Calculated properties

Within r2SCAN+rVV10, the etch step (*Si)2(*SiH)SiH + HCl(g) → (*Si)2SiHCl + *SiH2 (HCl breaking the Si-Si dimer bond; doped with P; P in place of a subsurface Si, two bonds from the site) on Si(100)(2×1) with two H atoms per dimer (one on each Si) (1.18 nm² cell) (remark: a state is metallic, and so sensitive to the k-mesh) is found to have a zero-point vibrational energy (ZPVE) correction to the barrier height from the adsorbed state of -0.13 eV, a zero-point energy difference, transition state minus isolated reactants of -0.11 eV and a ZPE correction to the reactant adsorption energy of 0.02 eV.